DFT results

GFN1-xTB (tight binding) gives Ga$_6$AlP$_2$As$_5$ (Cm) (remark: without LO-TO splitting) a maximum zone-center phonon frequency (no LO-TO splitting) of 385 cm-1.

SevenNet-0 (machine-learned potential) gives Li$_3$CuF$_6$ (P2$_1$/c) a V/N of 10.0 Å3/atom.

GGA-PBEsol gives AuCu3-type lanthanum tristannide (remark: without LO-TO splitting) a maximum zone-center phonon frequency (no LO-TO splitting) of 148 cm-1.

MACE-MPA-0 (machine-learned potential) predicts that Ti$_4$AlSi$_3$ (Pm) has a V/N of 15.1 Å3/atom.

PBE+D3(BJ) predicts that HfZrV$_2$S$_8$ (P2/m) (spins ferromagnetic) has a magnetic moment of 0.17 μ_B/atom.

GGA-PBE predicts that K3Mo2Cl9 (P63/mmc) has a lattice parameter a of 7.173 Å, a unit cell dimension c of 17.63 Å, a crystal density of 2.656 g/cm3, a mean nearest-neighbour distance of 2.634 Å, a shortest K–neighbor distance in the first coordination shell of 3.326 Å and a maximum first-shell bond length around potassium of 4.059 Å.

PET-OMAD-S (machine-learned potential) gives GaAlSb$_2$ (Cm) (+2% biaxial strain in the (001) plane) a V/N of 23.3 Å3/atom.

PET-MAD-S 1.6 (machine-learned potential) gives La$_4$Zr$_3$O$_{12}$ (R$\bar{3}$) (+0.8% biaxial strain in the (10-10) plane) a V/N of 13.9 Å3/atom.

PET-MAD-S 1.6 (machine-learned potential) predicts that Ga$_2$B$_3$N$_3$P$_2$ (Cm) has a V/N of 10.3 Å3/atom.

PBE+D3(BJ) predicts that 1T-tantalum diselenide (-4.5% biaxial strain in the (0001) plane, other dimensions held) has a softest optical mode frequency at q = 0 (negative if unstable) of 161.2 cm-1.

PET-OMAD-S (machine-learned potential) gives Ag2Hg (P63/mmc) a ΔH$_f$ of 0.04 eV atom⁻¹.

GGA-PBEsol gives Pb$_3$CdTe$_4$ (I4/mmm) a V/N of 31.9 Å3/atom.

PBE+D3(BJ) predicts that palladium disulfide (PdS$_2$) (Pbca) (-0.8% biaxial strain in the (010) plane) has a maximum first-shell bond length around palladium of 2.338 Å and a strain perpendicular to the (010) plane of 0.255 %.

optB88-vdW predicts that tantalum pentoxide (Ta$_2$O$_5$) (Cmmm) has a ΔH$_f$ of -3.15 eV atom⁻¹. When Ta2O5 (β) is measured, the formation enthalpy is -489 kcal/mol (powder, 298.15 K, combustion bomb calorimetry).

GGA-PBE gives VNbC$_2$ (R$\bar{3}$m) a ΔH$_f$ of -0.51 eV atom⁻¹.

PET-OMAD-S (machine-learned potential) predicts that NaSnP (P6$_3$mc) (+1% biaxial strain in the (10-10) plane) has a V/N of 25.4 Å3/atom.